First-principles data

formula  space group  system  method  remark  result
InGaZnO4 (amorphous, low density, 5.53 g/cm³)  -  O atom (of a hydroxyl; neighbours Zn at 1.87 Å (which has 4 O), Zn at 1.93 Å (4 O); H at 0.989 Å; 0.99 Å from the defect) at interstitial H (charge +1; as a hydroxyl; nearest metals Zn at 2.4 Å, Zn at 2.5 Å, Zn at 2.7 Å, In at 3.1 Å and Ga at 3.4 Å), broadened by 1 eV, energy scale aligned to the experimental peak of ZnO  r2SCAN with a full core hole  such values missed their lab check; a learned potential made the glass; includes a lasting rearrangement of the glass  X-ray absorption onset E_onset at the O K edge (0.25 Mb criterion) 533.01 eV; O K-edge XAS intensity-weighted average energy (IWAE, 528–548 eV) 539.83 eV; photon energy of the 1st of 2 absorption maxima at the oxygen K edge 535.7 eV; absorption peak position E_peak at the O K edge (peak 2 of 2) 539.1 eV
2H-tungsten disulfide  P6_3/mmc  Cu-for-W substitution (Cu_{W}), μ_i = μ_i(pure element) for every species  rev-vdW-DF2 with HSE06 band edges  not checked against measurements  defect formation energy at mid-gap 5.30 eV; thermodynamically stable charge state at E_F = E_VBM + E_g/2 -1 e